Simulation summary

Ga(001) [Cmce] on Au(111) [Fm-3m]; r²SCAN+rVV10; W_sep 1.84 J/m2; shortest interatomic distance across the interface 2.50 Å; contact potential Vc -1.04 eV
Si3Ge(112) [P-4m2] [diamond structure (110)] on HfO2(010) [Pbca]; r²SCAN+rVV10; W_sep 1.85 J/m2; shortest interatomic distance across the interface 1.71 Å; interfacial dipole shift 1.48 eV
Ni3Se2(10-11) [R32] on CuMnAs(001) [P4/nmm]; r²SCAN+rVV10; W_sep 2.06 J/m2; shortest interatomic distance across the interface 2.40 Å; contact potential Vc -0.0476 eV
Pt(100) [Fm-3m] on ErMg(100) [Pm-3m]; r²SCAN+rVV10; W_sep 5.27 J/m2; shortest interatomic distance across the interface 2.50 Å; contact potential Vc 2.74 eV
SrAu2O4(110) [I41/a] on GaAs(110) [F-43m]; r²SCAN+rVV10; W_sep 2.00 J/m2; shortest interatomic distance across the interface 1.80 Å; interfacial dipole shift 0.128 eV
Fm-3m CoSi2(111) on P63/mmc Mg(0001); r²SCAN+rVV10; W_sep 2.02 J/m2; shortest interatomic distance across the interface 2.58 Å; contact potential Vc 1.35 eV
BN(110) [F-43m] on GaN(110) [F-43m]; r²SCAN+rVV10; W_sep 1.13 J/m2; shortest interatomic distance across the interface 1.45 Å; interfacial dipole shift 2.05 eV
Fm-3m ScAs(100) on Fm-3m TaN(100), fit 2; r²SCAN+rVV10; W_sep 1.49 J/m2; shortest interatomic distance across the interface 2.25 Å; contact potential Vc 1.18 eV